Si3Sr5 (I4/mcm), +1.5% (001) biaxial strain, out-of-plane dimension fixed by PBEsol -> nearest-neighbor distance averaged over all atoms 3.084 Å, shortest Si–neighbor distance in the first coordination shell 2.459 Å, longest Si–X distance (X = first-shell neighbor) 3.426 Å
BaLiAgGeSe4 (I-4), +3% uniaxial strain along [001], other dimensions held by PBEsol -> nearest-neighbor distance averaged over all atoms 2.559 Å, shortest Se–neighbor distance in the first coordination shell 2.372 Å, longest Se–X distance (X = first-shell neighbor) 2.671 Å
SrPbHf2O6 (Pmm2), on the lattice of BaPbHf2O6 by PBEsol -> nearest-neighbor distance averaged over all atoms 2.164 Å, average nearest-neighbor distance at the 12-coordinate Sr site 2.916 Å
GeSiTi (F222), +3% [001] uniaxial strain, lateral dimensions fixed by PBE -> nearest-neighbor distance averaged over all atoms 2.649 Å, shortest Si–neighbor distance in the first coordination shell 2.644 Å, longest Si–X distance (X = first-shell neighbor) 2.858 Å
Fe2Ni9Pt (P4/mmm), +4.5% (100) biaxial strain, out-of-plane dimension fixed by PBEsol -> nearest-neighbor distance averaged over all atoms 2.514 Å, shortest Ni–neighbor distance in the first coordination shell 2.485 Å, longest Ni–X distance (X = first-shell neighbor) 2.681 Å
AlSe4V, two-dimensional structure, ε_biax = -0.75% in plane by PBEsol -> nearest-neighbor distance averaged over all atoms 2.472 Å, distance between the outermost atomic planes 3.072 Å, shortest V–neighbor distance in the first coordination shell 2.466 Å, longest V–X distance (X = first-shell neighbor) 2.468 Å
YbPbTe2 (R-3m), on the lattice of EuPbTe2 by PBE -> nearest-neighbor distance averaged over all atoms 3.268 Å, average nearest-neighbor distance at the 6-coordinate Yb site 3.245 Å
Ba2NbO6Ti (P4/mmm), fixed Sr2TiNbO6 cell by PBEsol -> nearest-neighbor distance averaged over all atoms 2.131 Å, average nearest-neighbor distance at the 12-coordinate Ba site 2.802 Å
Co2Cu2Ni (Imm2), +1% (010) biaxial strain, out-of-plane dimension fixed by PBEsol -> nearest-neighbor distance averaged over all atoms 2.452 Å, shortest Cu–neighbor distance in the first coordination shell 2.451 Å, longest Cu–X distance (X = first-shell neighbor) 2.519 Å
Au5Rb (P6/mmm), +5.4% shear deformation between [1-100] and [11-20] by r2SCAN -> nearest-neighbor distance averaged over all atoms 2.872 Å, shortest Au–neighbor distance in the first coordination shell 2.777 Å, longest Au–X distance (X = first-shell neighbor) 2.991 Å
CIY, two-dimensional structure, +2.25% uniaxial strain along the shortest lattice vector, other dimensions fixed by PBEsol -> nearest-neighbor distance averaged over all atoms 2.241 Å, distance between the outermost atomic planes 6.854 Å, shortest C–neighbor distance in the first coordination shell 1.325 Å, longest C–X distance (X = first-shell neighbor) 1.325 Å
α-N4Si3 (P31c), +1% (11-20) biaxial strain, out-of-plane dimension fixed by PBEsol -> nearest-neighbor distance averaged over all atoms 1.742 Å, shortest N–neighbor distance in the first coordination shell 1.737 Å, longest N–X distance (X = first-shell neighbor) 1.765 Å
Sn5S3Se7 (Cm), +2.4% shear strain between [010] and [100] by PBE+D3(BJ) -> nearest-neighbor distance averaged over all atoms 2.645 Å, shortest Sn–neighbor distance in the first coordination shell 2.591 Å, longest Sn–X distance (X = first-shell neighbor) 2.753 Å
LaO4Ta (P-4m2), fixed YTaO4 cell by PBEsol -> nearest-neighbor distance averaged over all atoms 2.147 Å, average nearest-neighbor distance at the 4-coordinate La site 2.329 Å
Se4TaW (P-3m1), +1% (0001) biaxial strain, out-of-plane dimension fixed by r2SCAN+D3(BJ) -> nearest-neighbor distance averaged over all atoms 2.569 Å, shortest W–neighbor distance in the first coordination shell 2.553 Å, longest W–X distance (X = first-shell neighbor) 2.554 Å
Si2VW (Pmm2), +3.6% (010) biaxial strain, out-of-plane dimension fixed by PBE -> nearest-neighbor distance averaged over all atoms 2.556 Å, shortest V–neighbor distance in the first coordination shell 2.534 Å, longest V–X distance (X = first-shell neighbor) 2.557 Å